Simulation summary

N12 gives Ag1 Ga1 Se1 Te1 (space group I2$_{1}$2$_{1}$2$_{1}$, #24) an energy of mixing ΔE$_{mix}$ (reference states: AgGaTe$_{2}$ and AgGaSe$_{2}$, both in space group P$\bar{4}$m2) of 7.818 meV per atom.